Computed values

A Ga atom (bonded to 4 O at 1.82 to 1.87 Å) (the 2nd highest in coupling of 3 such) in low-density amorphous InGaZnO4 (5.53 g/cm³) (melt-quench model no. 1, without defects) was studied in DFT-r2SCAN (remark: such values missed their lab check; a learned potential made the glass), where its ⁷¹Ga quadrupolar coupling constant C_Q equals 12.8 MHz and its quadrupole asymmetry parameter η equals 0.65.